unsupported monolayer graphene, one impact of a neutral 25 eV Ar atom, normal incidence, impact line 0.76 Å from one top C atom and 0.86 Å from another top C atom, slab at 0 K
functional: r²SCAN molecular dynamics
remark: not checked against measurements; one trajectory, not a mean
kinetic energy Ek of Ar after scattering from the surface: 1.28 eV
retained energy fraction of reflected Ar: 5.1 %
angle of emergence of the backscattered Ar from the normal: 11 °
θ_scat of reflected Ar (measured from the incident direction): 169 °

InAs(110) (clean surface), etch step *InCl + HCl(g) → *InCl-Cl + H (on 1 As), where Cl is shared with In (HCl splitting its H-Cl bond; once the site has reacted with 1 HCl), simulation box with 1.57 nm² in-plane area
functional: transition-state theory on RPBE//r²SCAN+rVV10
remark: not checked against measurements; a barrierless path may exist; the molecule first splits at other atoms
log base 10 of the number of barrier crossings per second per open site from the gas at 600 °C and 1 Torr: 2.3
log₁₀(k / 1 s⁻¹), barrier crossing from an intermediate, T = 25 °C: 2.5
log₁₀(k / 1 s⁻¹), barrier crossing from an intermediate, T = 250 °C: 6.7
log₁₀(k / 1 s⁻¹), barrier crossing from an intermediate, T = 600 °C: 9.0

a-InGaZnO4 terminated by OH at an areal density of 6.9 nm⁻², band of the Si-O stretch of O bonded to Ga and Si (one mode per cell) at the reacting site before the step O-Si(SiCl3)Cl2* + H2O → O-Si(SiCl3)Cl(OH)* + HCl (earlier: Si2Cl6 binds at O-H and loses Cl as HCl; SiCl3 = trichlorosilyl), computational cell 1.2 nm² in area
functional: PBEsol
remark: not checked against measurements; one small patch, and a learned potential made the glass
out-of-plane IR intensity per cell: 71 km/mol

amorphous Ga-Zn oxide (Ga:Zn = 2:1), O atom (neighbours Ga at 1.85 Å (which has 4 O), Ga at 1.87 Å (4 O), Ga at 1.92 Å (4 O); 3.99 Å from the defect) at an O vacancy (charge +2; the missing O was bonded to 2 Ga and 1 Zn; nearest metals Ga at 2.1 Å, Zn at 2.1 Å, Ga at 2.5 Å, Zn at 2.8 Å and Ga at 3.1 Å)
functional: r2SCAN
remark: not checked against measurements; a learned potential made the glass; includes a lasting rearrangement of the glass; without the cell's charged background, about 0.2 eV higher per unit of positive charge; with the core hole its sign may differ
ΔEB(O 1s, initial state) with respect to the pristine-film O average: 0.42 eV
change in the atom's initial-state O 1s binding energy on introducing the defect: 0.78 eV

3C-silicon carbide [F-43m], B_C–B_Si complex, 3C structure, spin-1/2 center with net charge +1 and roughly Cs symmetry
functional: r²SCAN on HSE06 geometries
remark: probably depends on the cell's size
net spin magnetization summed over all B sites: 0.22 electrons
net spin magnetization summed over all C sites: 0.65 electrons
net spin magnetization summed over all Si sites: 0.13 electrons

pristine Ta(110) surface, reaction AlMe2(OiPr) → AlMe(OiPr)* + Me* (dissociative adsorption), slab model with a 1.23 nm² lateral cell
functional: transition-state theory on r²SCAN+rVV10
remark: this method missed its lab check on barriers; a barrierless path may exist; a lower path may exist; the saddle may be that of another motion
log10 of the surface reaction rate constant in s⁻¹, starting from the adsorbed state, at 100 °C: 12.0

AlAs (F-43m) with Si on 3.12% of the As sites (6.8×10²⁰ cm⁻³), periodic array of neutral dopants, at the undoped r2SCAN lattice, no spin-orbit coupling
functional: HSE06 on r²SCAN geometries
remark: not checked against measurements
rms hole–impurity matrix element times supercell volume at momentum transfer 0.55 Å⁻¹, 0.17 eV from the band edge: 100 eV Å³

baddeleyite (zirconium dioxide), Ba_Zr, charge -1, spin 1/2, about C1 symmetry, nucleus: Zr with 7 O at 1.99 to 2.36 Å, 2.29 Å from the atom with the most spin
functional: r²SCAN on HSE06 geometries
remark: this charge is never the stable one; the isotropic part is numerically unsure by about 3 MHz; the isotropic part lacks core polarization; in a test radical the isotropic part was over 25% off the all-electron value
isotropic ⁹¹Zr HFCC: 11.4 MHz

the reaction Rh(hfac)(CO)2(g) + 10/3 O3(g) + 5/2 H2(g) → Rh(s) + 7 CO2(g) + 6 HF(g), hfac: hexafluoroacetylacetonate
functional: ωB97M-V with measured sublimation enthalpies
remark: this method missed its lab check
enthalpy change of the reaction at 298 K: -31.93 eV

oxygen vacancy (V_O) close to the interface between amorphous ZrO2 and amorphous SiO2, 5.6 Å deep in the a-SiO2 layer measured from interface 2, bonded to 2 Si
functional: HSE06
remark: one site in one model
total spin magnetic moment (q = +2): 0.00 μB
closest Si–Si distance across the vacancy at charge +2: 4.17 Å

amorphous In-Ga oxide (In:Ga = 1:2), In atom (bonded to 6 O; to 5 O without the defect; 3.23 Å from the defect) at an O vacancy (charge +2; the missing O was bonded to 3 Ga; nearest metals Ga at 2.0 Å, Ga at 2.1 Å, Ga at 2.2 Å, In at 3.2 Å and Ga at 3.7 Å)
functional: r2SCAN
remark: not checked against measurements; a learned potential made the glass; includes a lasting rearrangement of the glass; without the cell's charged background, about 0.2 eV higher per unit of positive charge; with the core hole its sign may differ
ΔEB(In 1s, initial state) with respect to the pristine-film In average: 0.23 eV
change in the atom's initial-state In 1s binding energy on introducing the defect: -0.02 eV

gaseous Rh(SiH3)(CO)2, name: dicarbonyl(silyl)rhodium
functional: binary-encounter-Bethe (BEB) theory on G0W0 levels//ωB97X-D3(BJ)
remark: not checked against measurements
total ionization cross section at an incident electron energy of 50 eV: 16.5 Å²
total ionization cross section at an incident electron energy of 70 eV: 17.4 Å²
total ionization cross section at an incident electron energy of 100 eV: 17.1 Å²
total ionization cross section at an incident electron energy of 200 eV: 13.9 Å²
total ionization cross section at an incident electron energy of 500 eV: 8.33 Å²
total ionization cross section at an incident electron energy of 1000 eV: 5.10 Å²

α-cristobalite SiO2(101) with 4.9 Q3 silanols per nm², etch step (*O)SiF3 + HF(g) + H2O(g) → *OH + H2O(g) + SiF4(g) (HF breaking the last Si-O back bond, with H2O as the proton's relay; once the site has reacted with 2 HF), periodic surface cell, 1.63 nm² in area
functional: ωB97M-V//r²SCAN+rVV10
remark: not checked against measurements
total binding energy of the two co-adsorbed molecules before reaction (negative if bound): -1.17 eV
net reaction energy including product desorption, relative to the separated reactants: -0.06 eV
reaction energy from the separated reactants to the separated products, at the best site found: -0.13 eV
ΔE_rxn (separated reactants → adsorbed products, before desorption): -1.01 eV
desorption energy of the two gaseous products together: 0.94 eV

gas-phase Ru(PF3)4⁺ production via e⁻ + Ru(PF3)5 → Ru(PF3)4⁺ + PF3 + 2e⁻
functional: r²SCAN-D4//ωB97X-D3(BJ)
remark: not checked against measurements
thermodynamic energy threshold E_thr at 0 K: 9.41 eV

gas-phase oxidative addition Rh(EtCp)(CO) + CH3OH → RhH(CH3O)(EtCp)(CO)
functional: ωB97X-D3(BJ)
reaction entropy ΔSr (298 K, 1 bar): -177.6 J/(mol K)
ZPE contribution to the enthalpy of reaction: 1.1 kJ/mol

single adatom of Co on Mo(110) with one quarter of its top-layer sites taken by Zn
functional: RPBE
remark: not checked against measurements; the added element's arrangement is assumed
Ea for hopping along the fast-diffusion direction: 0.818 eV
adatom–surface atom exchange barrier, Eex: 0.762 eV

ordered Sc0.125Al0.875N [Cm], Pb_Al, alloy with ordered site occupancy, 2a crystallographic site with 4 adjacent nitrogen atoms, 1.91 Å away on average
functional: r²SCAN with HSE06 band edges
remark: such peaks were too low in GaN; this method missed its lab check on levels
peak emission energy Eem for hole capture at charge 0 (if radiative): 2.24 eV

β-Si3N4(0001) surface terminated with 6.0 NH2 and 6.0 NH per nm², band of the N-H stretch of weakly hydrogen-bonded NH bonded to two Si (one mode per cell) at the reacting site after the step N-H* + SiHCl3 → N-SiHCl2* + HCl, computational cell 1.5 nm² in area
functional: PBEsol
remark: such values missed their lab check in r2SCAN+rVV10; the product may have lower forms
ν̃_harm: 3325 cm-1

amorphous In-Ga-Zn oxide (In:Ga:Zn = 1:3:2), O atom (neighbours Ga at 1.82 Å (which has 4 O), Zn at 1.94 Å (4 O), In at 2.08 Å (5 O)), defect-free, quenched sample 5, 1 eV broadening, energy scale calibrated to ZnO's measured peak
functional: r²SCAN with half a core hole
remark: not checked against measurements; a learned potential made the glass
O K-edge XANES peak height (absolute cross section, peak 1 of 3): 1.24 Mb
O K-edge XANES peak height (absolute cross section, 2nd of 3 peaks): 1.06 Mb
O K-edge XAS peak height (absolute cross section, 3rd of 3 peaks): 0.79 Mb

fluorinated ZnO(10-10) in the wurtzite structure, 11.9×10¹⁴ F/cm², ligand transfer F* + BI3 → I* + BFI2, which hands I to a top Zn atom (originally bonded to 4 F and 1 O), periodic surface cell, 1.34 nm² in area
functional: HSE06-D3(BJ)//r²SCAN+rVV10
remark: r2SCAN+rVV10 missed its lab check on barriers; a higher saddle may lie on the way; the surface is metastable, as it has a lower form
activation energy from the adsorbed state: 0.20 eV
TS energy relative to separated reactants: -1.40 eV
reverse barrier from the adsorbed products: 0.23 eV

silicon carbodiimide nitride (Si2CN4) [Aea2], Pd_Si
functional: DD-RSH-CAM
zero-phonon line (ZPL) for electron capture at q = -1: 4.03 eV
lattice reorganization energy λ (e⁻ capture, initial q = -1): 0.97 eV
mean phonon energy ħω for electron capture at q = -1: 104 meV
configuration-coordinate crossing-point barrier for electron capture by the -1 charge state: 2.41 eV
luminescence band maximum for radiative capture of an electron by the defect with charge -1: 3.06 eV
luminescence band width at 300 K for capture of an electron by the defect with charge -1: 0.76 eV

Si(001)(2×1)-H, band of the wag of BH2 bonded to Ge and Si (one mode per cell) at the reacting site after the step BH3(g) + H* → BH2* + H2(g) (at a surface Ge atom next to Si), computational cell 2.4 nm² in area
functional: PBEsol
remark: not checked against measurements; the product may have lower forms
out-of-plane IR intensity per cell: 0.9 km/mol

HfZrO4 [P-1], Re on Hf's site, an ordered alloy
functional: r2SCAN
nearest-neighbor Re-O distance (charge state -1): 2.02 Å
distance of the Re atom from the lattice site, charge -1: 0.21 Å
nearest-neighbor Re-O distance (charge state -3): 2.05 Å
distance of the Re atom from the lattice site, charge -3: 0.66 Å

gaseous Ag(MeCp), name: (methylcyclopentadienyl)silver
functional: G0W0@ωB97X-D3(BJ)//ωB97X-D3(BJ)
remark: not checked against measurements
vertical ionization energy from occupied level 19 (counted from the HOMO, degenerate levels as one): 25.6 eV

oxidation of the Si–C bond in Si(OH)2F-CH3 (a cluster model of a low-k organosilicate dielectric) by aqueous H2SO5, 3 further explicit H2O molecules, [etchant] 1 M, preassociated, alternative path, multistep oxidation pathway
functional: ωB97M-V/SMD//B3LYP-D4
remark: this method missed its lab check; probably too high, as this functional overestimates saddles with a long O-O bond
ΔG‡ at 25 °C (maximum rise in G from the reactants or any prior minimum): 149.6 kJ/mol

titanium (Ti) [P6_3/mmc], He_i, lowest-energy site, He coordinated by 3 Ti
functional: r2SCAN
d_min(He-Ti): 1.85 Å
distance from He to the nearest ideal Ti lattice site: 1.69 Å

a-GaZnO (Ga:Zn = 5:1), O atom (neighbours Ga at 1.85 Å (which has 4 O), Ga at 1.86 Å (5 O), Zn at 2.01 Å (5 O)), quenched structure 1 without defects, reorganized into a lower-energy form, spectrum broadened by 1 eV, energy scale aligned using the measured ZnO peak
functional: r²SCAN with a full core hole
remark: not checked against measurements; a learned potential made the glass
O K-edge XANES peak height (absolute cross section, peak 1 of 4): 1.20 Mb
O K-edge XANES peak height (absolute cross section, 2nd of 4 peaks): 0.80 Mb
O K-edge XAS peak height (absolute cross section, 3rd of 4 peaks): 1.08 Mb
cross section at the 4th of 4 maxima in the O K-edge XANES: 0.41 Mb

V_O near the interface of orthorhombic Hf0.5Zr0.5O2 with its (100) face on amorphous SiO2, 1.8 Å beyond interface 1, inside orthorhombic Hf0.5Zr0.5O2
functional: HSE06
remark: one site in one model; this method missed its lab check
defect charge transition energy (0/-2) above the valence band edge of orthorhombic Hf0.5Zr0.5O2: 5.14 eV

the aqueous cleavage of the Si-Ge bond of Si(OH)2-Ge on an edge of a ten-atom cage cut from silicon and capped with H, as on a (100) face, with Si elsewhere (a cluster model of SiGe) by water, 3 further explicit waters, in pure water, associative path
functional: PBE0-D3(BJ)/SMD//B3LYP-D4
remark: this method missed its lab check; the change with temperature is unreliable; ωB97M-V's barriers for Ge and SiGe are far above those from measured etch rates
log10(k_Eyring/s⁻¹) per bond at 80 °C in pure water: 4.1
log10(k_Eyring/s⁻¹) per bond at 160 °C in pure water: 4.2

amorphous indium gallium zinc oxide with an atomic ratio of In:Ga:Zn = 3:1:1, O atom (neighbours In at 2.05 Å (which has 6 O), In at 2.05 Å (6 O), In at 2.11 Å (6 O)), defect-free, melt-quenched sample 7, broadened by 1 eV, energy scale aligned to the experimental peak of ZnO
functional: r²SCAN with half a core hole
remark: such values missed their lab check; a learned potential made the glass
O K-edge absorption threshold (taken at a cross-section of 0.25 Mb): 531.19 eV
spectral centroid Ec of the oxygen K-edge absorption in the range 528 to 548 eV: 538.47 eV
O K-edge XANES peak energy (peak 1 of 2): 533.0 eV
E_peak (O K-edge XAS, 2nd of 2 peaks): 538.0 eV

an O vacancy with added 2 H near the interface of orthorhombic HfO2(100) on amorphous SiO2, 0.7 Å into the orthorhombic HfO2 from interface 1
functional: HSE06
remark: one site in one model; not checked against measurements
binding energy (positive if bound) relative to 2 separate atoms of interstitial H 6.1 Å into the orthorhombic HfO2 (Fermi level at the CBM of orthorhombic HfO2): -0.02 eV

Ni2Al3 [P-3m1], iodine diffusing interstitially, at the energy minimum I displaces one Al atom and sits on its lattice site
functional: r²SCAN+rVV10 on rescaled r²SCAN geometries
remark: not checked against measurements; the lowest interstitial has a host atom off its site, which may take a high barrier to reach; in the undisturbed crystal it would dissolve less, bind to vacancies much more strongly and perhaps move faster; reaching this path from the most stable site may cost more
Em along [001] (no ZPE): 1.53 eV
activation energy for migration parallel to [001] including r2SCAN zero-point energy: 1.52 eV